* Mn2Ag2AsS6 in C2/c, monoclinic: WC (remark: doubtful: it includes the strain energy of another functional's geometry) energy relative to the C2/m ordering with 67% unlike pairs -49.50 meV/atom
* HfSbTe4 in C2, monoclinic: PET-OMAD-S (machine-learned potential) (remark: doubtful: it includes the strain energy of another functional's geometry) energy relative to the C2/m ordering with 67% unlike pairs 12.75 meV/atom